First-principles data

compound	symmetry	system	theory	remark	result
LaTa4O12	Im-3m	neutral interstitial La, 34-atom cell	HSE06	-	near-Fermi-level density of states (DOS, window half-width ≈ 0.4 eV) 0.123 states/eV per atom
rock-salt magnesium oxide	-	Co on the Mg site, 1 in 27	PBEsol	-	M_tot per cell 3 Bohr magnetons; maximum atom-resolved spin moment 2.509 Bohr magnetons
Sc2AgGa2	C2/m	(010) surface, 4.2 Å film	HSE06	-	work function φ 3.8 eV
Sc3RuGa2Al3	P-62m	-	MACE-MPA-0 (machine-learned potential)	-	volume 18 Å³ per atom
CuSn4	Ccce	-	SOGGA	-	volume 23 Å³ per atom
CaNi2Ga	P63/mmc	(10-10)-oriented surface, 7.1 Å film	PBEsol	-	work function φ 3.5 eV
TaMnFeSn	F-43m	neutral Fe antisite on the Sn site, 32-atom cell, from the pure elements	rev-vdW-DF2	doubtful: it includes the strain energy of another functional's geometry	formation energy 1.3 eV
anti-B-sesquioxide-type magnesium nitride	-	(100)-oriented surface, 15.3 Å film	r2SCAN	-	EA 3.2 eV
rhombohedral Sb2Te3	R-3m	B substituting for Sb, 1 in 14	rVV10	-	ΔE_sub 2.0 eV
beta-Mn-type Mo3Al2C	-	-	WC	doubtful: it includes the strain energy of another functional's geometry	ΔEf -0.2 eV/atom
Sc6AsP2Sb3	C2/m	-	r2SCAN+D3(BJ)	-	near-Fermi-level density of states (DOS, window half-width ≈ 0.4 eV) 0.194 states/eV per atom
Ta4Rh5	I4/mmm	(100)-oriented surface, 16.8 Å film	PBEsol	-	near-Fermi-level density of states (DOS, window half-width ≈ 0.2 eV) 0.810 states/eV per atom